{"formula": "Ba2GdCl7", "sg": "P2_1/c, #14", "xc": "r²SCAN+rVV10 shifted to the HSE06 gap", "optical absorption edge at 1 μm⁻¹ (direct transitions only) [eV]": 6.08, "theoretical energy difference ΔE (absorption onset minus band gap) [eV]": 0.11, "optical absorption edge at 10 μm⁻¹ (direct transitions only) [eV]": 7.62, "direct optical absorption coefficient α at λ = 589 nm [per μm]": 0.00, "η_max of an ideal 0.5 μm thick solar cell (direct transitions only) [%]": 0.0}
{"formula": "Ba2CaPbSe4", "sg": "P2/m, #10", "xc": "r²SCAN+rVV10 shifted to the HSE06 gap", "optical absorption edge at 1 μm⁻¹ (direct transitions only) [eV]": 3.03, "theoretical energy difference ΔE (absorption onset minus band gap) [eV]": 0.38, "optical absorption edge at 10 μm⁻¹ (direct transitions only) [eV]": 3.44, "direct optical absorption coefficient α at λ = 589 nm [per μm]": 0.00, "η_max of an ideal 0.5 μm thick solar cell (direct transitions only) [%]": 3.9}
{"formula": "Cs2ThTe3", "sg": "C2/m, #12", "xc": "r²SCAN+rVV10 shifted to the HSE06 gap", "optical absorption edge at 1 μm⁻¹ (direct transitions only) [eV]": 2.84, "theoretical energy difference ΔE (absorption onset minus band gap) [eV]": 0.13, "optical absorption edge at 10 μm⁻¹ (direct transitions only) [eV]": 2.99, "direct optical absorption coefficient α at λ = 589 nm [per μm]": 0.00, "η_max of an ideal 0.5 μm thick solar cell (direct transitions only) [%]": 6.3}
{"formula": "Fr2AuOH", "sg": "P2_1/m, #11", "xc": "r²SCAN+rVV10 shifted to the HSE06 gap", "optical absorption edge at 1 μm⁻¹ (direct transitions only) [eV]": 3.09, "theoretical energy difference ΔE (absorption onset minus band gap) [eV]": 0.36, "optical absorption edge at 10 μm⁻¹ (direct transitions only) [eV]": 3.26, "direct optical absorption coefficient α at λ = 589 nm [per μm]": 0.00, "η_max of an ideal 0.5 μm thick solar cell (direct transitions only) [%]": 3.0}
{"formula": "BiNbF10", "sg": "P-1, #2", "xc": "r²SCAN+rVV10 shifted to the HSE06 gap", "optical absorption edge at 1 μm⁻¹ (direct transitions only) [eV]": 5.02, "theoretical energy difference ΔE (absorption onset minus band gap) [eV]": 0.08, "optical absorption edge at 10 μm⁻¹ (direct transitions only) [eV]": 5.33, "direct optical absorption coefficient α at λ = 589 nm [per μm]": 0.00, "η_max of an ideal 0.5 μm thick solar cell (direct transitions only) [%]": 0.0}
{"formula": "alpha-tantalum oxide phosphate", "xc": "r²SCAN shifted to the HSE06 gap", "optical absorption edge at 1 μm⁻¹ (direct transitions only) [eV]": 6.01, "theoretical energy difference ΔE (absorption onset minus band gap) [eV]": 0.45, "optical absorption edge at 10 μm⁻¹ (direct transitions only) [eV]": 6.12, "direct optical absorption coefficient α at λ = 589 nm [per μm]": 0.00, "η_max of an ideal 0.5 μm thick solar cell (direct transitions only) [%]": 0.0}
{"formula": "BaZn(BO3)F", "sg": "P-6", "xc": "r²SCAN shifted to the HSE06 gap", "optical absorption edge at 1 μm⁻¹ (direct transitions only) [eV]": 6.14, "theoretical energy difference ΔE (absorption onset minus band gap) [eV]": 0.67, "optical absorption edge at 10 μm⁻¹ (direct transitions only) [eV]": 7.93, "direct optical absorption coefficient α at λ = 589 nm [per μm]": 0.00, "η_max of an ideal 0.5 μm thick solar cell (direct transitions only) [%]": 0.0}
{"formula": "Rb2MoO4 (dirubidium molybdate)", "sg": "Pnma, #62", "xc": "r²SCAN shifted to the HSE06 gap", "optical absorption edge at 1 μm⁻¹ (direct transitions only) [eV]": 6.18, "theoretical energy difference ΔE (absorption onset minus band gap) [eV]": 0.03, "optical absorption edge at 10 μm⁻¹ (direct transitions only) [eV]": 6.24, "direct optical absorption coefficient α at λ = 589 nm [per μm]": 0.00, "η_max of an ideal 0.5 μm thick solar cell (direct transitions only) [%]": 0.0}